First-principles data

With CHGNet 0.3.0 (machine-learned potential), we obtain for orthorhombic AlIn<sub>2</sub>Sb<sub>3</sub> in Imm2 (uniaxially strained by +1% along [100]) (remark: doubtful: it relaxed to a cell whose proportions differ from the given one's by over 8%) an atomic volume of 28.5 A^3/atom.
With DFT (PBEsol), we obtain for rhombohedral ordered InP<sub>0.8</sub>Sb<sub>0.2</sub> in R3m an atomic volume of 27.1 A^3/atom.
Calculations on monoclinic Si8H19AlCl2N2 in P2_1, no. 4 with HSE06+D3 yield an atomic volume of 15.1 A^3/atom.
With DFT (PBEsol), we obtain for monoclinic Ca<sub>5</sub>B<sub>3</sub>O<sub>9</sub>F in Cm a strong optical absorption onset E<sub>onset</sub> at 10 μm⁻¹ of 6.179 eV, a R at 589 nm of 7.987 %, a refractive index at 589 nm of 1.788, an extinction coefficient at 589 nm of 0.000, a refractive index at 193 nm of 2.408 and an extinction coefficient at 193 nm of 0.274.